According to HSE06, KFeAlH6 in P312 has a formation energy per atom of -0.2 eV/atom. According to MS2, tetragonal K2SrCdSb2 in P-4m2 has a formation energy per atom of -0.6 eV/atom. At the PBEsol level, tetragonal Mg2La2Sb2C in I4/mmm shows a formation energy per atom of -0.7 eV/atom. At the LDA level, trigonal Hf5SSe4Te5 in P3m1 (remark: doubtful: it includes the strain energy of another functional's geometry) shows a formation energy per atom of -1.1 eV/atom. According to AM05, Mg2ZrSnO6 in R3 has a formation energy per atom of -2.6 eV/atom. According to PBEsol, tetragonal La2RhGa4Ge2 in I4/mmm has a formation energy per atom of -0.7 eV/atom. According to PBEsol, tetragonal Nb5In2Sn in I4/mmm has a formation energy per atom of -0.1 eV/atom. According to optB88-vdW, orthorhombic ScAgZrSe4 in Imma (remark: doubtful: it includes the strain energy of another functional's geometry) has a formation energy per atom of -1.2 eV/atom. According to r2SCAN, cubic Ag7Cu in Fm-3m has a formation energy per atom of 0.0 eV/atom. According to PBEsol, tetragonal tungsten carbide (WC) in I41/amd has a formation energy per atom of 0.3 eV/atom. When WC (hexagonal, P-6m2) is measured, the formation enthalpy is -9.1 kcal/mol. According to PBEsol, CaRuCuSi2 in I-4m2 has a formation energy per atom of -0.5 eV/atom. According to PBEsol, rhombohedral Y4Ru2NiGa in R-3m has a formation energy per atom of -0.4 eV/atom. According to HSE06, tetragonal NbIrCuAl in P42/mmc (remark: doubtful: it includes the strain energy of another functional's geometry) has a formation energy per atom of -0.5 eV/atom. At the r2SCAN level, orthorhombic La4BiSe2S in Fmmm shows a formation energy per atom of -2.0 eV/atom. According to r2SCAN, cubic YVNi4 in F-43m (remark: not the ground state) has a formation energy per atom of -0.2 eV/atom. According to LDA, monoclinic TiCrPd4 in C2/m (remark: not the ground state; doubtful: it includes the strain energy of another functional's geometry) has a formation energy per atom of -0.3 eV/atom. According to r2SCAN, monoclinic Ge2PbCl7F in Cm (remark: doubtful: it includes the strain energy of another functional's geometry) has a formation energy per atom of -1.2 eV/atom. According to PBEsol, tetragonal PbSn2ZnSe4 in P4mm has a formation energy per atom of -0.4 eV/atom. According to r2SCAN, orthorhombic PbAu2SiS4 in I222 has a formation energy per atom of -0.5 eV/atom. According to HSE06, Ag3C in P6322 (remark: doubtful: it includes the strain energy of another functional's geometry) has a formation energy per atom of 1.1 eV/atom. At the HSE06 level, tetragonal SbSiSe in P4/nmm (remark: doubtful: it includes the strain energy of another functional's geometry) shows a formation energy per atom of 0.3 eV/atom. At the PBEsol level, rhombohedral Ti3NbC2N2 in R3m shows a formation energy per atom of -1.3 eV/atom. According to r2SCAN, monoclinic InCu3Se2 in C2/m has a formation energy per atom of -0.2 eV/atom. At the PBEsol level, monoclinic ZrTi3O8 in Cm shows a formation energy per atom of -3.2 eV/atom. At the SCAN level, trigonal In2B2N3As in P3m1 (remark: doubtful: it includes the strain energy of another functional's geometry) shows a formation energy per atom of 0.0 eV/atom. At the RPA@r²SCAN level, rhombohedral WRu4NiAl2 in R-3m shows a formation energy per atom of -0.3 eV/atom. At the HSE06 level, orthorhombic MgCd2SnSe4 in Imm2 (remark: doubtful: it includes the strain energy of another functional's geometry) shows a formation energy per atom of -0.4 eV/atom. According to HSE06, HfWSe4 in P2/m (remark: doubtful: it includes the strain energy of another functional's geometry) has a formation energy per atom of -0.8 eV/atom. According to MACE-MPA-0 (machine-learned potential), IrCo2 in P-3m1 has a formation energy per atom of 0.1 eV/atom. According to TM, rhombohedral Ba4CaTe5 in R-3m (remark: doubtful: it includes the strain energy of another functional's geometry) has a formation energy per atom of -1.8 eV/atom. At the RPA@r²SCAN level, rhombohedral Mo2GaC in R3m shows a formation energy per atom of -0.1 eV/atom. At the PBEsol level, monoclinic MnCo2Pt8 in C2/m shows a formation energy per atom of -0.1 eV/atom.